Computed values

r2SCAN+U predicts that Ag2FeGaO4 (P-3m1) has a largest sphere-integrated spin magnetic moment of 3.99 μB.

DFT-r2SCAN gives Al₃MnTa₂ (R3̄m) a largest sphere-integrated spin magnetic moment of 2.91 μB.

r2SCAN+U predicts that Ni2GaO2(BO3) (Pbam) has a largest sphere-integrated spin magnetic moment of 1.70 μB, a mean spin splitting ⟨ΔE_s⟩ of the filled bands (topmost 1 eV) of 0.008 eV, an average spin splitting in the lowest 1 eV of unoccupied states of 0.003 eV and an altermagnetic stabilisation energy, min E_other − min E_AM of 0.8 meV per magnetic atom.

r2SCAN+U gives FeH₂LiO₁₀P₂V (P1) a largest sphere-integrated spin magnetic moment of 4.01 μB.